Calculated properties

* beta-silicon carbide, W_Si, total magnetization (μB): 0 for q = +2, 1 for q = +1: DFT (r2SCAN) (remark: from an extrapolated curve; such barriers missed their lab check, and real ones can be far lower) classical electron-capture energy barrier from the crossing of the configuration-coordinate curves, initial charge +2 0.33 eV
* monoclinic hafnium oxide, Hᵢ-Nb_Hf, N↑ − N↓ equivalent to 0 μB at q = +2 and 1 μB at q = +1, higher-lying local minimum at q = +1: HISS (remark: the pair isn't bound at some charges; the host also self-traps holes; such barriers missed their lab check, and real ones can be far lower) E_b,p (classical, CC diagram, q = +1 before capture) 2.40 eV, Marcus activation energy for hole capture by the defect in charge state +1 2.14 eV
* monoclinic zirconia (No. 14), Se_O, O site with 3 Zr ligands, mean bond length 2.09 Å, net spin moment 1 μB when the charge is +1 and 0 μB when it is 0: DD-r2SCAN (remark: it has rearranged away from the named sites; one charge is never the lowest (negative U); the host also self-traps holes; from an extrapolated curve; such barriers missed their lab check, and real ones can be far lower) E_b,p (classical, CC diagram, q = 0 before capture) 0.72 eV
* diamond (carbon), Se_C, N↑ − N↓ equivalent to 0 μB at q = 0 and 1 μB at q = -1, higher-lying local minimum at q = 0: hybrid DFT (HSE06) (remark: such barriers missed their lab check, and real ones can be far lower) classical electron-capture energy barrier from the crossing of the configuration-coordinate curves, initial charge 0 0.02 eV, nonradiative electron capture barrier in the Marcus approximation, charge state 0 before capture 0.02 eV
* wurtzite gallium nitride, v_Ga-O_N, total magnetization (μB): 1 for q = +1, 2 for q = 0: hybrid DFT (HSE06) (remark: the spin is unsure; may be a broken-symmetry spin state; the carrier's state changes on the way, so the curve is extrapolated; the carrier changes its orbital on the way; from an extrapolated curve; such barriers missed their lab check, and real ones can be far lower) classical electron-capture energy barrier from the crossing of the configuration-coordinate curves, initial charge +1 2.18 eV
* beta-silicon nitride, P_Si-Ge_Si, N↑ − N↓ equivalent to 1 μB at q = 0 and 0 μB at q = -1, higher-lying local minimum at q = -1: HISS (remark: one charge is never the lowest (negative U); such barriers missed their lab check, and real ones can be far lower) classical electron-capture energy barrier from the crossing of the configuration-coordinate curves, initial charge 0 0.02 eV, nonradiative electron capture barrier in the Marcus approximation, charge state 0 before capture 0.00 eV, Marcus activation energy for hole capture by the defect in charge state -1 1.85 eV
* ZB gallium arsenide, Au_Ga, total magnetization (μB): 2 for q = 0, 1 for q = -1: DD-r2SCAN (remark: the spin is unsure; from an extrapolated curve; such barriers missed their lab check, and real ones can be far lower) classical electron-capture energy barrier from the crossing of the configuration-coordinate curves, initial charge 0 1.41 eV, E_b,p (classical, CC diagram, q = -1 before capture) 0.32 eV
* beta-gallium oxide, Co_Ga, Ga site with 6 O ligands, mean bond length 2.00 Å, net spin moment 1 μB when the charge is +1 and 0 μB when it is 0: hybrid DFT (HSE06) (remark: the spin is unsure; such barriers missed their lab check, and real ones can be far lower) classical electron-capture energy barrier from the crossing of the configuration-coordinate curves, initial charge +1 2.14 eV, nonradiative electron capture barrier in the Marcus approximation, charge state +1 before capture 2.35 eV